Simulation summary

Crystal  Symmetry  Case  Method  Remark  Result
TiFeNi14  P4/mmm  -  DFT (r2SCAN)  -  calculated band-gap energy 0.00 eV
C6H12PN3  R3m  -  DFT (r2SCAN)  -  formation enthalpy -0.04 eV atom⁻¹
TlCrO3  Pnma  -  DFT (r2SCAN)  -  compression modulus 198 GPa
BeCdGe2P4  I-4  (103) facet  DFT (r2SCAN)  may be polar  surface energy γ 0.87 J m⁻²
MnFeSi2  P21  (20-1) surface  DFT (r2SCAN)  -  surface energy γ 1.98 J m⁻²
Dy5Co19P12  P-62m  -  DFT (r2SCAN)  -  volume per atom 12.4 Å3/atom
LiSiB  F-43m  -  AFQMC on cohesion (with the RPA's size correction)  -  AFQMC cohesive energy 4.29 eV atom⁻¹; relative correlation contribution to the cohesive energy 35 %
KScP2O7  P21/c  -  G0W0@r2SCAN, before the exciton  -  calculated G₀W₀ quasiparticle gap (excitonic effects neglected) 8.61 eV